Within r²SCANh, K2MnCl5 [P4/mmm, tetragonal] is found to have a magnetic moment of 0.00 μB per atom.
Measurements on SnCl2 (Pnma) find a cohesive energy of 217 kcal/mol (298 K). Measurements on SnCl2 (phase not stated) find a density of 3.95 g/cm³ (orthorhombic). Within r²SCAN+rVV10, stannous chloride (SnCl2) [Pmn21, orthorhombic] is found to have a ρ_calc of 3.68 g/cm³, a decomposition energy ΔEd (compound minus competing phases) of 34 meV/atom and a cohesive energy per atom of 3.21 eV atom⁻¹.